DFT results

amorphous InGaZnO4 of low density (5.24 g/cm³), O atom (bonded to 1 Ga and 3 Zn; 3.37 Å from the defect) at interstitial H (charge -1; as a hydroxyl; nearest metals Zn at 2.7 Å, In at 2.8 Å, Ga at 2.8 Å, In at 3.0 Å and Zn at 3.1 Å) by r2SCAN (remark: such values missed their lab check; a learned potential made the glass; metals trap two of the electrons, and in HSE06 such forms are almost never as stable as charge +1; includes a lasting rearrangement of the glass) -> quadrupole coupling C_Q of ¹⁷O -2.61 MHz, field-gradient asymmetry η 0.89